Simulation summary

According to DFT-r2SCAN, AsAu3Se4 [I-42m, #121] has an electronic density of states near the Fermi level (within about 0.2 eV) of 0.455 states/eV per atom.
At the DFT-PBEsol level, Ba2Ag2CS [P-6m2] (remark: doubtful) shows an electronic density of states near the Fermi level (within about 0.2 eV) of 0.122 states/eV per atom.
At the DFT-PBEsol level, SnPI [Cm] (+1.12% shear strain between [010] and [001]) shows a reciprocal of the direction-averaged inverse hole effective mass of 0.604 m0, an E(ε) − E(0) of 0.200 meV/atom and a shear component of the stress tensor of 0.188 GPa.
According to DFT-PBEsol, O9Pb3Ti2Zr [Pm, #6] (remark: doubtful) has a reciprocal of the direction-averaged inverse hole effective mass of 0.511 m0.
According to HSE06+D3(BJ), a sheet of Hf3TiS8 (-2% biaxial strain in its plane) has an electron affinity χ of 5.34 eV.
At the DFT-r2SCAN level, CdPPt2Y [P4/nmm, #129] shows an electronic density of states near the Fermi level (within about 0.2 eV) of 0.416 states/eV per atom.
According to DFT (LDA), Si2GeSn [P-4m2] (+0.75% biaxial strain in the (001) plane) (remark: doubtful: the gap is so narrow that the bands may be crossed or inverted) has a calculated bandgap energy of 0.10 eV.
At the DFT (LDA) level, CaP2Zn2 [P-3m1, #164] ((0001) in-plane biaxial strain of +2%, no out-of-plane cell relaxation) shows a calculated bandgap energy of 0.58 eV.